Simulation summary

Formula	Space group	Case	Functional	Remark	Result	expt.
tetragonal WSi2	I4/mmm	+1% biaxial strain in the (001) plane	PBE	-	density of states within about 0.2 eV of the Fermi level 0.089 states/eV per atom; energy relative to the unstrained cell 3.929 meV/atom; mean in-plane stress, positive in tension 4.826 GPa	-
TiIrCo2	P4/mmm	-	LDA	-	density of states within about 0.2 eV of the Fermi level 1.059 states/eV per atom; mean Fermi velocity 3.200 10⁵ m/s	-
SrCeNiO4	I4mm	-	rVV10	doubtful	density of states within about 0.2 eV of the Fermi level 0.625 states/eV per atom; spin polarisation near the Fermi level 50.26 %	-
Ba2SbTaO6	P4/mmm	-	LDA	-	density of states within about 0.2 eV of the Fermi level 0.115 states/eV per atom	-
Ni4GaAl3	P4/mmm	-	PBE	-	density of states within about 0.2 eV of the Fermi level 0.417 states/eV per atom	-
CrTaC2	R-3m	-	rSCAN	-	density of states within about 0.2 eV of the Fermi level 0.341 states/eV per atom; mean Fermi velocity 5.015 10⁵ m/s; spin polarisation near the Fermi level 33.29 %; largest spin moment on one atom 2.474 μB	-
WMoP2Br2	P-6m2	at 1 GPa	PBE+D3(BJ)	-	density of states within about 0.2 eV of the Fermi level 0.891 states/eV per atom	-
PdNi3Ti2Si2	Pmm2	-	SCAN	-	density of states within about 0.2 eV of the Fermi level 0.513 states/eV per atom	-
RuCuAl2	Cmme	-	PBE	-	density of states within about 0.2 eV of the Fermi level 0.491 states/eV per atom	-
HfTa2	Fd-3m	-	LDA	-	density of states within about 0.2 eV of the Fermi level 2.155 states/eV per atom	-
fcc platinum	-	-	PBEsol	-	density of states within about 0.2 eV of the Fermi level 1.787 states/eV per atom; mean Fermi velocity 4.305 10⁵ m/s; melting point 1830 K	melting point 2045 K (freezing point, IPTS-68 scale)
PdF2 (palladium difluoride)	P42/mnm	on the lattice of NiF2	PBE	-	density of states within about 0.2 eV of the Fermi level 0.669 states/eV per atom	-
Heusler MnNi2Ge	-	-	PW91	-	density of states within about 0.2 eV of the Fermi level 0.670 states/eV per atom; mean Fermi velocity 4.056 10⁵ m/s; spin polarisation near the Fermi level -26.40 %; largest spin moment on one atom 3.268 μB	-
Hf5CN4	C2/m	-1.5% uniaxial strain along [010]	PBE	-	density of states within about 0.2 eV of the Fermi level 0.275 states/eV per atom; energy relative to the unstrained cell 3.417 meV/atom; uniaxial stress, positive in tension -6.176 GPa	-
TiNi3GeSi3	Pm	-	LDA	-	density of states within about 0.2 eV of the Fermi level 0.545 states/eV per atom	-
L12 NiPt3	Pm-3m	-	LDA	-	density of states within about 0.2 eV of the Fermi level 1.599 states/eV per atom; mean Fermi velocity 3.114 10⁵ m/s; spin polarisation near the Fermi level -36.51 %; shear modulus (Hill average) 103.6 GPa; Young's modulus (Hill average) 278.2 GPa; elastic constant C11 390.1 GPa	-